First-principles data

Pb4PrTe5 in R-3m, No. 166 by DFT (r2SCAN) (remark: 4f moments left out) → net magnetization 0.00 μB/atom
Sc4Os7Ge6 in Im-3m, No. 229 by DFT (PBE) → net magnetization 0.00 μB/atom
Sc2RuSi in Fm-3m, No. 225 by DFT (PBE) → net magnetization 0.00 μB/atom
orthorhombic BiSbSe3 by r2SCAN+rVV10 → net magnetization 0.00 μB/atom
Sr2CuAuAs2 in Pmmn by r2SCAN+rVV10 → net magnetization 0.00 μB/atom
BeV4O5 in Cm, No. 8 by DFT (r2SCAN) → net magnetization 0.00 μB/atom
CsTlPb2F6 in Fm-3m by DFT (PBE) → net magnetization 0.00 μB/atom
Eu2MgF6 in I4/mmm by DFT (r2SCAN) (remark: the magnetic order is undecided) → net magnetization 1.56 μB/atom
NaCaF3 in Im-3, No. 204 by DFT (r2SCAN) → net magnetization 0.00 μB/atom
RbBaPS4 in Pnma, No. 62 by r2SCAN+rVV10 → net magnetization 0.00 μB/atom
YMnNi4 in F-43m, No. 216 by DFT (r2SCAN) → net magnetization 0.94 μB/atom
Li2TiCl5 in P2/m, No. 10 by DFT (r2SCAN) → net magnetization 0.00 μB/atom